First-principles data

Within SevenNet-0 (machine-learned potential), P(S) (next to 1 Cd and 3 Mg) in Cd₃Mg₂S₃Se₂ (space group No. 8) (1 in every 9 substituted) is found to have a substitution energy of 2.18 eV.

Within r²SCAN, S substituting for Sb in Ga5PAs3Sb (space group Cm) (1 in 5) (remark: doubtful) is found to have a substitution energy of -0.31 eV.

Sn(Ga) in Ag₂Ga₂S₃Te (space group No. 5) (1 in every 8 substituted) was studied in PET-OMat-S (machine-learned potential), where its substitution energy equals 1.22 eV.

Within r²SCAN, Tl(In) in BiIn₂Mg (space group No. 123) (1 in every 16 substituted) (remark: doubtful) is found to have a substitution energy of 0.01 eV.

Ni(Pt) in AlGaPt₂Sr (space group No. 119) (1 in every 10 substituted) was studied in SevenNet-l3i5 (machine-learned potential), where its substitution energy equals 1.38 eV.

Within SOGGA, Se(As) in AsB₄PSb₂ (space group No. 25) (1 in every 8 substituted) (remark: doubtful: it includes the strain energy of another functional's geometry) is found to have a substitution energy of 1.02 eV.

Within mBEEF, As(S) (next to 4 Ag and 2 Y) in AgCaS₃Y (space group No. 12) (1 in every 18 substituted) (remark: doubtful: it includes the strain energy of another functional's geometry) is found to have a substitution energy of 1.81 eV.

Cu substituting for Pt (10-fold site) in MoPt2Si3 (space group Pmc21) (1 in 8) was studied in PET-OMat-S (machine-learned potential), where its substitution energy equals 1.31 eV.

Lu(Y) (16-fold site) in Ni₃Y (space group No. 12) (1 in every 9 substituted) was studied in PET-OMat-S (machine-learned potential), where its substitution energy equals -0.26 eV.

Within r²SCAN, Sb(As) in AgAs₂LiRa (space group No. 119) (1 in every 10 substituted) is found to have a substitution energy of 0.19 eV.

Within optPBE-vdW, Ga(Sn) in Heusler NbNi₂Sn (1 in every 8 substituted) (remark: doubtful: it includes the strain energy of another functional's geometry) is found to have a substitution energy of -0.80 eV.

Within SCAN+rVV10, P(Se) in Al₂GeSe (space group No. 122) (1 in every 10 substituted) (remark: doubtful: it includes the strain energy of another functional's geometry) is found to have a substitution energy of 1.08 eV.

In substituting for Ti in 1T-TiTe2 (space group P-3m1) (1 in 9) was studied in HSE06+D3(BJ) (remark: doubtful: it includes the strain energy of another functional's geometry), where its substitution energy equals 2.55 eV.

Within r²SCAN, Ge(C) in CMn₂Zn (space group No. 166) (1 in every 7 substituted) is found to have a substitution energy of 2.92 eV.

Within HSE06, Ag(Pd) (5-fold site) in Ba₂Ga₄Pd₃Pt (space group No. 21) (1 in every 9 substituted) is found to have a substitution energy of 1.24 eV.

Within PBEsol, Co(Ir) in CrGa₂Ir (space group No. 225) (1 in every 8 substituted) is found to have a substitution energy of 0.59 eV.

Within PBEsol, Os substituting for U in Ba2UZnO6 (space group Fm-3m) (1 in 4) (remark: doubtful) is found to have a substitution energy of 8.20 eV.

Within HSE06, O(N) (site 1 of 6) in GeN₈Si₃Sn₂ (space group No. 8) (1 in every 16 substituted) (remark: doubtful: it includes the strain energy of another functional's geometry) is found to have a substitution energy of -1.26 eV.

Pb(In) in InSbSn (space group No. 156) (1 in every 9 substituted) was studied in HSE06 (remark: doubtful: it includes the strain energy of another functional's geometry), where its substitution energy equals 0.30 eV.

Within PBEsol, Li(Au) in AuGa₃Sc₄ (space group No. 123) (1 in every 4 substituted) is found to have a substitution energy of 1.19 eV.

Within HSE06, Cd(Ga) in AlGaSc (space group No. 187) (1 in every 12 substituted) is found to have a substitution energy of 0.66 eV.

Within LDA, Sn(Ta) in tantalum phosphide (space group No. 109) (1 in every 18 substituted) (remark: doubtful: it includes the strain energy of another functional's geometry) is found to have a substitution energy of 4.54 eV.

As(Se) (site 3 of 4) in 4Ha-tantalum diselenide (1 in every 24 substituted) was studied in PET-OMAD-S (machine-learned potential) (remark: doubtful: it includes the strain energy of another functional's geometry), where its substitution energy equals 1.52 eV.

Zn(Ge) (next to 1 Ge, 4 Hf and 4 Ta) in Ge₄Hf₂Ta₃ (space group No. 14) (1 in every 16 substituted) was studied in r²SCAN, where its substitution energy equals 0.23 eV.